Computed values

Q: What does r2SCAN give for a neutral V_O center in BiLuO3 [R3c, no. 161] (O-rich chemical potentials)?
A: The formation energy is 4.73 eV.

Task: estimate the r2SCAN+rVV10 with HSE06 band edges result for a Fe_Ta center in sulvanite-type copper tantalum telluride.
Answer: transition level above valence band (+1/0) 0.35 eV, transition level below conduction band (+1/0) 1.36 eV, transition level above valence band (0/-1) 0.78 eV, transition level below conduction band (0/-1) 0.94 eV, transition level above valence band (-1/-2) 1.22 eV and transition level below conduction band (-1/-2) 0.49 eV

Task: estimate the r2SCAN result for a hole trapped by its own lattice distortion in Al4BaO7 [Pnma, no. 62].
Answer: trapping energy 1.15 eV, level above valence band 2.72 eV, distortion energy 1.57 eV and hopping barrier 0.41 eV

Task: estimate the r2SCAN with HSE06 band edges result for an Y_Ba center in AlBa3F9 [Pnma, no. 62] (4c site (0.17, 0.25, 0.54), most favorable growth conditions for this defect) (remark: further charges may be stable).
Answer: formation energy with Fermi level in mid gap -1.15 eV